an unsupported 8-cation-layer (011) slab cleaved from ferroelectric o-Hf0.5Zr0.5O2 (Pca21) (polar axis along c, alternating Hf and Zr planes, 3 HF adsorbed per 37 Å² surface cell on each side) was studied in r2SCAN+rVV10 (remark: not checked against measurements), where its ⟨d(M–OH)⟩ for μ_2-OH on the P− face equals 2.14 Å, its average Bader charge of OH coordinated to 2 cations on the negatively polarized surface equals -0.66 e, its avg. H2O–cation bond length (H2O bound to 1 cation, negative polar face) equals 2.29 Å and its average Bader charge of H2O coordinated to 1 cation on the negatively polarized surface equals 0.06 e. Within r2SCAN+rVV10, an unsupported 10-cation-layer (111) slab cleaved from ferroelectric o-ZrO2 (Pca21) (polar axis along c, 4 H2O adsorbed on each surface and 1 H⁺ transferred from the positive to the negative surface per 46 Å² cell) (remark: not checked against measurements) is found to have a ⟨d(M–OH)⟩ for μ_2-OH on the P− face of 2.22 Å, an average Bader charge of OH coordinated to 2 cations on the negatively polarized surface of -0.71 e, a mean Bader charge of H2O bound to no cations (at the polarization's negative face) of -0.02 e, an avg. H2O–cation bond length (H2O bound to 1 cation, negative polar face) of 2.36 Å and an average Bader charge of H2O coordinated to 1 cation on the negatively polarized surface of 0.00 e. Within r2SCAN+rVV10, a free-standing (011) film of 5 cation layers cut from polar orthorhombic (Pmn21) HfO2 (indexed on a 3.4 × 5.1 × 3.8 Å cell, with 4 H2O taken up on each face per 43 Å² cell, faces named by its polarization as cut) (remark: not checked against measurements; the film left that phase as it relaxed, and what it became depends on the search) is found to have a ⟨d(M–OH)⟩ for μ_2-OH on the P− face of 2.16 Å, an average Bader charge of OH coordinated to 2 cations on the negatively polarized surface of -0.68 e, a mean Bader charge of H2O bound to no cations (at the polarization's negative face) of -0.01 e, an avg. H2O–cation bond length (H2O bound to 1 cation, negative polar face) of 2.35 Å and an average Bader charge of H2O coordinated to 1 cation on the negatively polarized surface of 0.00 e.